ZnO (P63mc) with In on 2.78% of the Zn sites (1.2×10²¹ cm⁻³), periodic array of neutral dopants, at the undoped r2SCAN lattice, no spin-orbit coupling by HSE06 on r2SCAN geometries (remark: this method missed its lab check) -> optical effective mass along c (undoped host with as many electrons in rigid bands) 0.435 m_e, optical effective mass perpendicular to c (undoped host with as many electrons in rigid bands) 0.453 m_e
Al3Nb (space group I4/mmm), randomly placed interstitial O atoms, D022 structure, 3.1 per 100 lattice sites by PBEsol -> density of states at the Fermi level 0.12 states/(eV atom)
a free-standing (-111) film of 5 cation layers cut from monoclinic (P21/c) HfO2, with 4 H2O taken up on each face per 44 Å² cell by r2SCAN+rVV10 (remark: the same calculation in HSE06 missed its lab check; some molecules are loosely bound and turn easily; sensitive to the arrangement of H; the k-mesh can miss a band edge) -> ionisation energy (from the bulk band edge, face with the higher vacuum level) 5.48 eV, ionisation energy (from the bulk band edge, face with the lower vacuum level) 5.42 eV
HNMe2 adsorbed on bare GaN(10-10), coverage 1.01 per nm², intact by ωB97M-V//r2SCAN+rVV10 (remark: not checked against measurements) -> adsorption energy (negative if bound) -2.03 eV
4H-silicon carbide, Al(Si)–O(i) pair, 4H polytype, charge 0, spin 1/2, on the quasi-cubic site of Si, about Cs symmetry, nucleus: Al with 1 O at 1.86 Å and 4 C at 1.93 to 2.36 Å, part of the defect, 2.36 Å from the atom with the most spin by HSE06 (remark: the isotropic part lacks core polarization) -> principal ²⁷Al hyperfine value (smallest in size) -8.60 MHz, principal ²⁷Al hyperfine value (middle in size) -10.9 MHz, principal ²⁷Al hyperfine value (largest in size) -12.0 MHz
amorphous InGaZnO4, O atom (bonded to 1 In, 1 Ga and 2 Zn; 3.03 Å from the defect) at an O vacancy (charge 0; the missing O was bonded to 1 In and 3 Zn; nearest metals Zn at 1.6 Å, Zn at 1.8 Å, In at 1.9 Å, Zn at 2.5 Å and Ga at 3.3 Å) by LAK on r2SCAN geometries (remark: such values missed their lab check; a learned potential made the glass) -> quadrupole coupling C_Q of ¹⁷O 3.03 MHz
amorphous indium gallium zinc oxide with an atomic ratio of In:Ga:Zn = 2:2:1, Ga atom (neighbours O at 1.82, 1.82 and 1.91 Å; H at 1.54 Å; nearest metal In at 3.01 Å; 1.54 Å from the defect) at interstitial H (charge -1; as H on metal; nearest metals Ga at 1.5 Å, Ga at 2.5 Å, In at 2.6 Å, In at 3.0 Å and In at 3.1 Å) by r2SCAN (remark: not checked against measurements; a learned potential made the glass; usually not the lowest form at this charge; includes a lasting rearrangement of the glass; without the cell's charged background, about 0.2 eV higher per unit of positive charge; with the core hole its sign may differ) -> initial-state Ga 1s binding-energy shift (relative to its element's mean in the defect-free film) 0.01 eV, initial-state Ga 1s binding-energy shift (relative to the same atom without the defect) -0.28 eV
gas-phase dissociation GeH2(AsH3)⁻ (rearranged) → GeH2⁻ + AsH3 by ωB97M-V//ωB97X-D3(BJ) (remark: not checked against measurements) -> dissociation energy at 0 K 0.24 eV
amorphous indium gallium zinc oxide with an atomic ratio of In:Ga:Zn = 2:1:1, In atom (neighbours O at 2.06, 2.08, 2.15 and 2.15 Å; nearest metal Ga at 2.97 Å; 2.15 Å from the defect) at an O vacancy (charge +1; the missing O was bonded to 1 In, 2 Ga and 1 Zn; nearest metals Ga at 1.8 Å, Ga at 1.9 Å, In at 2.2 Å, Zn at 2.2 Å and In at 3.7 Å) by r2SCAN (remark: a learned potential made the glass; this form is never the stable one in HSE06) -> net s spin on the atom (in its PAW sphere) 0.023 electrons, net p spin on the atom (in its PAW sphere) 0.019 electrons, net d spin on the atom (in its PAW sphere) 0.009 electrons
hydroxylated monoclinic ZrO2(-111), with 4.5 bridging OH per nm², HfCl4 adsorbed, 1.33 nm² cell, gas at 10 Pa by transition-state theory on optB88-vdW//r2SCAN+rVV10 (remark: not checked against measurements; includes a rearrangement of the surface) -> log10 of the equilibrium fractional coverage by the intact molecule, ignoring reactions (250 °C) 0.0
gas-phase reaction Hf(MeCp)2(CH3)2 + cyclo[NHSiH2NHSiH2] → Hf(cyclo[NSiH2NHSiH2])(MeCp)2(CH3) + CH4, second reactant: a molecular model of a silazane ring of two Si; surface modeled: silicon nitride by ωB97X-D3(BJ) (remark: a structure keeps a stray imaginary mode) -> activation entropy at 298 K and 1 bar (from separated reactants, singlet path) -205.7 J/(mol K), zero-point contribution to the activation enthalpy (from separated reactants, singlet path) 2.2 kJ/mol
fluorosilicate glass (SiOF) with 7% F (modelled as Si36F8O68), reaction Si-O + H2 → Si-H + H-O of one molecule with one Si-O bond, at the bond with the lowest transition state found by r2SCAN+rVV10 (remark: barely checked against measurements; the glass is a bond-switching model; probably about 0.2 eV too low, to judge by coupled cluster on molecules) -> activation barrier (from the molecule's lowest state beside the bond) 2.26 eV
Mg2Cu (space group Fddd), with a the shortest axis and c the longest by HSE06 (remark: not checked against measurements) -> ballistic conductance per area (across the (111) plane) 0.568 ×10¹⁵ S/m², ballistic conductance per area (mean over all planes) 0.536 ×10¹⁵ S/m²
a-Al2O3 (7.2 OH/nm²), reaction O-H* + SiH3Cl → O-SiH2Cl* + H2, 1.11 nm² cell, gas at 10 Pa by transition-state theory on rev-vdW-DF2//r2SCAN+rVV10 (remark: this method missed its lab check on sticking probabilities; a higher saddle may lie on the way; includes a surface proton's move; one patch of a glass that a learned potential made; other bonds change too; the slab has a lower form; with estimated vibrations) -> log10 of the net rate per site in s⁻¹, ignoring competing reactions (150 °C) -1.9, log10 of the net rate per site in s⁻¹, ignoring competing reactions (250 °C) -1.6, log10 of the net rate per site in s⁻¹, ignoring competing reactions (350 °C) -1.3, log10 of the net rate per site in s⁻¹, ignoring competing reactions (450 °C) -1.2
a-SiO2 (4.1 OH/nm²), reaction O-H* + MoOF4 → O-MoF4(OH)*, 1.45 nm² cell by HSE06-D3(BJ)//r2SCAN+rVV10 (remark: r2SCAN+rVV10 missed its lab check on barriers; one patch of a glass that a learned potential made; the slab has a lower form) -> activation barrier (from the adsorbed state) 0.83 eV, transition-state energy (relative to the separated reactants) -0.16 eV
loss of F⁺ from gas-phase SnFBr2⁺ leaving neutral SnBr2 by ωB97M-V//ωB97X-D3(BJ) (remark: not checked against measurements) -> dissociation energy at 0 K 11.74 eV